r²SCAN predicts that NiPtCo2Cu2 (P4/mmm) (under biaxial strain of -1% in the (001) plane) has a strain perpendicular to the (001) plane of 1.373 %.
r²SCAN predicts that Sc2Sr3O5S (P4/mmm) (under biaxial strain of +0.75% in the (001) plane) has a strain perpendicular to the (001) plane of -0.662 %.
r²SCAN gives Co2MnMg (P4/mmm) (under biaxial strain of -0.75% in the (001) plane) a strain perpendicular to the (001) plane of 0.723 %.
HSE predicts that NaAgAl2S4 (I-4) (+2% biaxial strain in the (001) plane) has a strain perpendicular to the (001) plane of -3.360 %.
r²SCAN gives Ir2Zr2Ca (I4/mmm) (under biaxial strain of -1.5% in the (001) plane) a strain perpendicular to the (001) plane of 1.563 %.
r²SCAN gives Nb4Mo (I4/m) (+1% biaxial strain in the (001) plane) a strain perpendicular to the (001) plane of -0.998 %.
GGA-PBEsol predicts that Al2CuCo3 (P4mm) (under biaxial strain of -3% in the (001) plane) has a strain perpendicular to the (001) plane of 4.812 %.
r²SCAN predicts that Cu2AgAsTe4 (I-42m) (under biaxial strain of -1.6% in the (001) plane) has a strain perpendicular to the (001) plane of 2.185 %.
r²SCAN predicts that LaRhAs (I41md) (-1.5% biaxial strain in the (001) plane) has a strain perpendicular to the (001) plane of 1.774 %.
GGA-PBEsol gives In2BP3 (I-4m2) (-3.6% biaxial strain in the (001) plane) a strain perpendicular to the (001) plane of 2.916 %.
r²SCAN predicts that Al2GaN3 (I4/mmm) (under biaxial strain of -0.8% in the (001) plane) has a strain perpendicular to the (001) plane of 0.712 %.
HSE gives Ga3BP4 (P-4m2) (under biaxial strain of +2.25% in the (001) plane) a strain perpendicular to the (001) plane of -1.645 %.
r²SCAN predicts that Zr2N2O (I4/mmm) (under biaxial strain of +0.8% in the (001) plane) has a strain perpendicular to the (001) plane of -0.744 %.
r²SCAN gives CsRb2ReO4 (I-4) (+2.4% biaxial strain in the (001) plane) a strain perpendicular to the (001) plane of -3.634 %.
r²SCAN gives InSc2YN4 (I-4m2) (under biaxial strain of -0.8% in the (001) plane) a strain perpendicular to the (001) plane of 0.555 %.
r²SCAN predicts that B3As2Sb (I-4m2) (under biaxial strain of +2% in the (001) plane) has a strain perpendicular to the (001) plane of -1.018 %.